{"formula": "Ca2SnTiO6", "sg": "P4/mmm", "xc": "PBEsol", "computed smallest direct gap [eV]": 2.501}
{"formula": "trigonal HfIn₂MgO₆", "sg": "P3̄m1", "case": "uniaxial strain ε = +0.75% along [112̄0]", "xc": "HSE06@PBE", "computed smallest direct gap [eV]": 2.980}
{"formula": "V₂O₅", "case": "two-dimensional (2D) nanosheet, -1.2% uniaxial strain along the shortest lattice vector", "xc": "PBE", "computed smallest direct gap [eV]": 2.376}
{"formula": "AlSb", "case": "+2.4% (111) biaxial strain", "xc": "GW (G₀W₀@PBE)", "computed smallest direct gap [eV]": 1.751, "expt.": "unstrained AlSb (F-43m): smallest direct gap = 2.3 eV (300 K)"}
{"formula": "tetragonal ZrOSe", "sg": "P4/nmm", "xc": "RPBE", "computed smallest direct gap [eV]": 0.693}
{"formula": "BeZnS2", "sg": "I-42d", "xc": "PBE0@PBE", "computed smallest direct gap [eV]": 4.884}
{"formula": "rhombohedral MgI₂", "sg": "R3̄m", "case": "-0.8% (0001) biaxial strain", "xc": "LDA", "computed smallest direct gap [eV]": 3.508}
{"formula": "CrMoO6", "case": "sheet", "xc": "r²SCAN", "remark": "doubtful", "computed smallest direct gap [eV]": 1.816}
{"formula": "tetragonal Ca₆N₂PSb", "sg": "P4/mmm", "xc": "HSE06@PBE", "computed smallest direct gap [eV]": 1.556}
{"formula": "monoclinic Li₄RbCsI₆", "sg": "C2/m", "xc": "r2SCAN+rVV10", "computed smallest direct gap [eV]": 4.162}
{"formula": "YSc2AlN4", "sg": "P2/m", "xc": "RPBE", "computed smallest direct gap [eV]": 0.319}
{"formula": "orthorhombic BC₂N", "sg": "Pmm2", "xc": "revPBE", "computed smallest direct gap [eV]": 1.946}